At the RPBE level, magnesium substituted for nickel at the (011) twin boundary in MnP-structured NiSi (1 solute atom per 0.66 nm²) (remark: not checked against measurements) shows an energy change on moving the solute from a substitutional site in bulk NiSi to the most stable segregation site of -0.72 eV.